Computed values

r2SCAN meta-GGA gives tetragonal GaNi<sub>2</sub>Pd in No. 123 (+1.6% biaxial strain in the (110) plane, other dimensions held) a nearest-neighbor distance averaged over all atoms of 2.580 Å, a shortest Ga–X distance (X in the first shell) of 2.580 Å and a longest center-to-vertex distance in the Ga coordination polyhedron of 2.634 Å.
DFT (PBEsol) predicts that rhombohedral Ag<sub>2</sub>LaZn in No. 166 (on the lattice of MgLaAg2) has a nearest-neighbor distance averaged over all atoms of 2.894 Å and a ⟨d⟩ from the Zn site to its 6 NNs of 2.855 Å.
r2SCAN meta-GGA gives BaCaBeSb2 in Cmc21 (+1.6% biaxial strain in the (100) plane, other dimensions held) a nearest-neighbor distance averaged over all atoms of 2.941 Å, a shortest Sb–X distance (X in the first shell) of 2.669 Å and a longest center-to-vertex distance in the Sb coordination polyhedron of 2.732 Å.
HSE06+D3 gives trigonal Ga<sub>2</sub>Cd<sub>2</sub>S<sub>5</sub> in No. 164 (on the lattice of Mg2Ga2S5) a nearest-neighbor distance averaged over all atoms of 2.353 Å and a ⟨d⟩ from the Cd site to its 6 NNs of 2.627 Å.
r2SCAN meta-GGA gives Ba5P4 in Cmce (+3% biaxial strain in the (001) plane, other dimensions held) a nearest-neighbor distance averaged over all atoms of 3.075 Å, a shortest Ba–X distance (X in the first shell) of 3.290 Å and a longest center-to-vertex distance in the Ba coordination polyhedron of 4.104 Å.
r2SCAN meta-GGA gives AlGeP in P3m1 (on the lattice of AlSiP) a nearest-neighbor distance averaged over all atoms of 2.347 Å and a ⟨d⟩ from the Ge site to its 4 NNs of 2.389 Å.
DFT (PBEsol) predicts that monoclinic GaInSTe in No. 6 (+2% biaxial strain in the (001) plane, other dimensions held) has a nearest-neighbor distance averaged over all atoms of 2.540 Å, a shortest S–X distance (X in the first shell) of 2.335 Å and a longest center-to-vertex distance in the S coordination polyhedron of 2.576 Å.
HSE06 hybrid DFT gives hexagonal Ba<sub>3</sub>NBi in No. 194 (on the lattice of Ba3NSb) a nearest-neighbor distance averaged over all atoms of 2.891 Å and a ⟨d⟩ from the Bi site to its 12 NNs of 3.926 Å.
HSE06 hybrid DFT predicts that orthorhombic MgLi<sub>2</sub>Br<sub>4</sub> in No. 65 (+1.5% shear strain between [100] and [001]) has a nearest-neighbor distance averaged over all atoms of 2.685 Å, a shortest Li–X distance (X in the first shell) of 2.730 Å and a longest center-to-vertex distance in the Li coordination polyhedron of 2.772 Å.
r2SCAN meta-GGA predicts that InGaS2 in Pmn21 (-2.4% uniaxial strain along [010], other dimensions held) has a nearest-neighbor distance averaged over all atoms of 2.401 Å, a shortest S–X distance (X in the first shell) of 2.303 Å and a longest center-to-vertex distance in the S coordination polyhedron of 2.531 Å.
r2SCAN meta-GGA gives wurtzite BeTe in P63mc (+2.4% biaxial strain in the (0001) plane, other dimensions held) a nearest-neighbor distance averaged over all atoms of 2.476 Å, a shortest Be–X distance (X in the first shell) of 2.476 Å and a longest center-to-vertex distance in the Be coordination polyhedron of 2.497 Å.
r2SCAN meta-GGA predicts that Hg4ZnSe2Te3 in Imm2 (+4.5% shear strain between [001] and [010]) has a nearest-neighbor distance averaged over all atoms of 2.701 Å, a shortest Te–X distance (X in the first shell) of 2.644 Å and a longest center-to-vertex distance in the Te coordination polyhedron of 2.852 Å.
r2SCAN meta-GGA predicts that Sr2NH in P-3m1 (on the lattice of Ba2NH) has a nearest-neighbor distance averaged over all atoms of 2.757 Å and a ⟨d⟩ from the Sr site to its 6 NNs of 2.860 Å.
r2SCAN meta-GGA predicts that monoclinic RhMo in No. 10 (on the lattice of NbRh) has a nearest-neighbor distance averaged over all atoms of 2.758 Å and a ⟨d⟩ from the Mo site to its 12 NNs of 2.808 Å.
r2SCAN meta-GGA predicts that rhombohedral Ga<sub>2</sub>NP in No. 160 (+3% biaxial strain in the (0001) plane, other dimensions held) has a nearest-neighbor distance averaged over all atoms of 2.106 Å, a shortest P–X distance (X in the first shell) of 2.286 Å and a longest center-to-vertex distance in the P coordination polyhedron of 2.367 Å.
r2SCAN meta-GGA predicts that trigonal CrHfSi<sub>2</sub>C<sub>4</sub> in No. 156 (on the lattice of HfTaSi2C4) has a nearest-neighbor distance averaged over all atoms of 1.978 Å and a ⟨d⟩ from the Cr site to its 4 NNs of 1.995 Å.